Calculated properties

Task: estimate the hybrid DFT (HSE06) result for the W_C defect in C (space group Fd-3m, cubic) (charge +1, spin 1/2, about D2d symmetry, nucleus: C with 4 C at 1.52 to 1.54 Å, 5.06 Å from the atom with the most spin, mean of 8 alike).
Answer: smallest-magnitude principal component of the carbon-13 HFC tensor 1.14 MHz, middle principal component of the carbon-13 HFC tensor (ordered by magnitude) 1.22 MHz, principal ¹³C hyperfine coupling constant of largest magnitude 1.69 MHz and core polarisation term of the ¹³C isotropic HFCC -0.02 MHz

Q: What does hybrid DFT (HSE06) give for the Mn_Si defect in β-SiC (3C polytype, charge -1, spin 2, about Cs symmetry, nucleus: C with 3 Si at 1.83 to 1.86 Å and 1 Mn at 2.01 Å, 2.01 Å from the atom with the most spin)?
A: The smallest-magnitude principal component of the carbon-13 HFC tensor is -9.48 MHz, the middle principal component of the carbon-13 HFC tensor (ordered by magnitude) is -10.5 MHz, the principal ¹³C hyperfine coupling constant of largest magnitude is -14.9 MHz and the core polarisation term of the ¹³C isotropic HFCC is 2.38 MHz.